Simulation summary

- rhombohedral TiK6F12 (R-3): r2SCAN meta-GGA nearest neighbours (Ti–F) 1.88 Å, nearest neighbours (F–F) 2.34 Å, nearest neighbours (K–F) 2.56 Å
- cubic Cr4Mn3SrO12 (Im-3): r2SCAN+U nearest neighbours (Mn–O) 1.92 Å, nearest neighbours (Cr–O) 1.97 Å, nearest neighbours (Sr–O) 2.65 Å
- monoclinic PdAsSe (P21/c): r2SCAN meta-GGA nearest neighbours (As–Se) 2.45 Å, nearest neighbours (Pd–As) 2.50 Å
- Ca3Cu3(PO4)4 (P21/c): r2SCAN+U nearest neighbours (P–O) 1.51 Å, nearest neighbours (Cu–O) 1.90 Å, nearest neighbours (Ca–O) 2.28 Å
- monoclinic MgSrSi2O6 (C2/c): r2SCAN meta-GGA nearest neighbours (Si–O) 1.60 Å, nearest neighbours (Mg–O) 1.92 Å, nearest neighbours (Sr–O) 2.43 Å
- monoclinic NbTa2Te6 (C2/m): r2SCAN+rVV10 nearest neighbours (Ta–Te) 2.67 Å, nearest neighbours (Nb–Te) 2.85 Å
- LaSc3Zn4 (P4/mmm): r2SCAN meta-GGA nearest neighbours (Sc–Zn) 2.86 Å, nearest neighbours (La–Zn) 3.12 Å
- orthorhombic Ni3Co2La (Pmma): r2SCAN meta-GGA nearest neighbours (Co–Ni) 2.36 Å, nearest neighbours (Ni–Ni) 2.48 Å, nearest neighbours (La–Co) 2.86 Å
- orthorhombic ordered InSb0.75P0.25 (Pmm2): r2SCAN+rVV10 nearest neighbours (In–P) 2.57 Å, nearest neighbours (In–Sb) 2.79 Å
- WMo2Te4Se2 (P3m1): r2SCAN+rVV10 nearest neighbours (Mo–Se) 2.56 Å, nearest neighbours (Mo–Te) 2.71 Å, nearest neighbours (W–Te) 2.71 Å
- monoclinic VCs2Te2Se (C2/m): r2SCAN+rVV10 nearest neighbours (V–Se) 2.36 Å, nearest neighbours (V–Te) 2.50 Å, nearest neighbours (Cs–Se) 3.71 Å, nearest neighbours (Cs–Te) 3.76 Å
- monoclinic Sn2Pd3Sr2 (C2/m): r2SCAN meta-GGA nearest neighbours (Pd–Sn) 2.63 Å, nearest neighbours (Sr–Pd) 3.31 Å